Simulation summary

Task: estimate the DFT (PBE) result for γ-TiAl [P4/mmm] (remark: without LO-TO splitting).
Answer: highest zone-center phonon frequency 301 cm⁻¹

Task: estimate the DFT (PBEsol) result for Fe₂PdMn [P3m1] (remark: not the ground state; doubtful).
Answer: volume 11.6 Å³ per atom

Task: estimate the r2SCAN+rVV10 result for In₄C₂Ge [R3m] (remark: doubtful: the k-mesh, or the interpolation on it, may be too coarse).
Answer: density of states within about 0.2 eV of the Fermi level 0.268 states/eV per atom

Q: What does MACE-MPA-0+D3(BJ) (machine-learned potential) give for C₅SiN₈ [R-3m]?
A: The formation energy is 0.79 eV per atom.

Q: What does DFT (PBEsol) give for TiGeSi₂O₈ [Immm]?
A: The formation energy is -2.56 eV per atom.

Task: estimate the DFT (LDA) result for MoN [P6₃/mmc] (+1.5% (0001) biaxial strain).
Answer: density of states within about 0.2 eV of the Fermi level 0.412 states/eV per atom

Q: What does optB88-vdW give for Pt₂BeSi [Fm-3m]?
A: The density of states within about 0.2 eV of the Fermi level is 0.444 states/eV per atom and the mean Fermi velocity is 7.307 10⁵ m/s.

Task: estimate the DFT (PBE) result for SrHfO3 [Pm-3m] (on the lattice of SrTiO3).
Answer: static dielectric constant 198.5
In the lab, unstrained SrHfO3 (Pnma) shows a static permittivity of 28 (single crystal).

Task: estimate the PW91 result for NiPdSi [F-43m].
Answer: volume 14.2 Å³ per atom

Task: estimate the DFT (r2SCAN) result for Cd₄Mg₂S₅Te [P3m1] (remark: doubtful: it includes the strain energy of another functional's geometry).
Answer: formation energy -0.97 eV per atom

Q: What does DFT (PBEsol) give for zinc-blende GaSb [F-43m]?
A: The Vickers hardness (empirical estimate) is 4.658 GPa, the longitudinal speed of sound in a polycrystal is 4.049 km/s, the transverse speed of sound in a polycrystal is 2.351 km/s and the elastic Debye temperature is 254.3 K.
As measured, it has a microindentation hardness of 4.48 GPa, a longitudinal speed of sound of 4.3 km/s, a transverse speed of sound of 2.52 km/s and a Debye temperature of 270 K (sphalerite, at 80 K).

Q: What does hybrid DFT (HSE06) give for Cd₄Te₃Se [P-43m] (-0.5% (111) biaxial strain)?
A: The theoretical band gap is 1.05 eV.

Task: estimate the SevenNet-0 (machine-learned potential) result for GaAlAsSb [P3m1].
Answer: formation energy -0.29 eV per atom

Q: What does DFT (r2SCAN) give for TiSi [Cmmm] (+2.25% (001) biaxial strain)?
A: The volume is 14.8 Å³ per atom.

Q: What does DFT (PBEsol) give for hexagonal Gd₂O₃?
A: The lattice constant a is 3.705 Å, the lattice constant c is 5.833 Å, the density is 8.679 g/cm³ and the mean distance to the nearest neighbour is 2.299 Å.
Measurements on Gd2O3 (phase not stated) find a density of 7.407 g/cm³ (powder, 288 K, printed as relative density).

Q: What does PET-MAD-S 1.6 (machine-learned potential) give for face-centered cubic Ir?
A: The bulk modulus is 273 GPa.
Experimentally, it has a bulk modulus of 355 GPa (fcc).

Task: estimate the DFT (PBE) result for CsRbSn₂Br₆ [P4/mmm].
Answer: hole mass (harmonic mean over directions) 0.069 m_e

Task: estimate the DFT (r2SCAN) result for Mn₂Ir₃Ni₃ [P4mm].
Answer: formation energy -0.19 eV per atom

Task: estimate the mBJ result for ScNbSi₂ [Pmn2₁].
Answer: theoretical band gap 0.00 eV

Task: estimate the DFT (PBE) result for HfZrO₄ [Cmmm] (remark: doubtful: it includes the strain energy of another functional's geometry).
Answer: formation energy -3.48 eV per atom

Q: What does PBEsol+D3(BJ) give for trigonal Te?
A: The lowest optical phonon at the zone centre (negative if imaginary) is 83.22 cm⁻¹.

Q: What does PET-OMAD-S+D3(BJ) (machine-learned potential) give for Li2O [Fm-3m]?
A: The longitudinal speed of sound in a polycrystal is 9.540 km/s, the transverse speed of sound in a polycrystal is 6.020 km/s and the elastic Debye temperature is 1005 K.

Q: What does PET-MAD-S 1.6 (machine-learned potential) give for a two-dimensional crystal of SnS₂?
A: The mean in-plane Young's modulus of the sheet is 67.94 N/m.

Task: estimate the DFT (PBE) result for cubic CaZrO₃ [Pm-3m] (remark: doubtful).
Answer: hole mass (harmonic mean over directions) 1.306 m_e

Task: estimate the PW91 result for Nb3Ni3GeSi2 [P-62m] (at 12 GPa).
Answer: density of states within about 0.2 eV of the Fermi level 0.780 states/eV per atom

Task: estimate the PET-OMat-S (machine-learned potential) result for LiAu₂ [P6/mmm].
Answer: lowest optical phonon at the zone centre (negative if imaginary) -30.85 cm⁻¹

Task: estimate the vdW-DF result for LaAlO₃ [Imma].
Answer: formation energy -3.54 eV per atom
In the lab, La2Al2O6 (R-3c) shows a formation enthalpy of -3588 kJ/mol (298 K).

Task: estimate the DFT (PBE) result for Ruddlesden-Popper Sr₂SnO₄ [I4/mmm] (-0.75% (001) biaxial strain).
Answer: volume 15.2 Å³ per atom

Q: What does PET-MAD-S 1.6 (machine-learned potential) give for Cu₂CdTiTe₄ [I-42m] (+0.5% strain applied along the [110] axis)?
A: The volume is 29.0 Å³ per atom.

Task: estimate the PBE+D3(BJ) result for InGaAsSb [R3m] (+3.6% (0001) biaxial strain).
Answer: volume 30.4 Å³ per atom

Q: What does SevenNet-l3i5 (machine-learned potential) give for NiAs-type CrTe (ε_biax = +2.4% in the (11-20) plane, all other strains zero)?
A: The energy relative to the unstrained cell is 9.011 meV/atom and the mean in-plane stress, positive in tension is 2.515 GPa.

Q: What does DFT (r2SCAN) give for Ni2SiGe [Pmc21]?
A: The density of states within about 0.2 eV of the Fermi level is 0.262 states/eV per atom.